C14 Laves phase Co2Ta, substitutional zirconium on the cobalt site (site 1 of 2), 1 in 24 / r²SCAN+rVV10 / average DOS within approximately ±0.4 eV of the Fermi level 1.204 states/eV per atom / spin polarisation of the electronic states near the Fermi level -17.63 % / net spin magnetisation per cell 33.82 μ_B / largest atomic spin magnetic moment 1.716 μ_B
Ir2VW (space group Imma) / BLYP / average DOS within approximately ±0.4 eV of the Fermi level 0.716 states/eV per atom
ClF3K2Pd (space group Amm2), neutral chlorine on the palladium site, 28-atom cell / r²SCAN+rVV10 / calculated largest energy gap near the Fermi level 1.718 eV / calculated energy gap between occupied and unoccupied states 0.000 eV
hexagonal FeMnP, neutral vacant phosphorus site (next to 3 Fe and 6 Mn), 27-atom cell, from the pure elements / rMS-RPBEl (remark: doubtful: it includes the strain energy of another functional's geometry) / defect formation enthalpy ΔH_f 2.71 eV